{"formula": "the reaction HCOOH* → COOH* + H* on Ru(0001) precovered with 9.8 O per nm²", "case": "1.02 nm² cell", "xc": "rev-vdW-DF2", "remark": "not checked against measurements", "reaction energy at infinite separation of the adsorbed species [eV]": 0.17}
{"formula": "α-AlF3(01-12) decorated with a single added AlF3 unit", "case": "ligand transfer F* + Hhfac → hfac* + HF, which hands hfac to the added Al atom (originally bonded to 5 F), 1.92 nm² cell", "xc": "r²SCAN+rVV10", "remark": "not checked against measurements; the product has a lower form", "ΔE_rxn (separated reactants → separated products) [eV]": 0.55, "desorption energy of the product molecule [eV]": 0.37}